* aluminium phosphide in F4̄3m, no. 216, tensile axis ∥ [111], all other σij = 0: r2SCAN stored elastic energy at 15% elongation 196.4 meV/atom, stored elastic energy at 17.5% elongation 252.6 meV/atom, stored elastic energy at 20% elongation 308.3 meV/atom
* BTO in P4mm, no. 99, tetragonal perovskite structure, shear on the (010) plane in the [101] direction, all other stress components relaxed: r2SCAN (remark: in r2SCAN the structure is unstable, or nearly so, even before it's strained; the structure may change to another form before the highest stress; past the peak, where the crystal may have given way) elastic strain energy per atom at a shear strain of 36.8% 241.3 meV/atom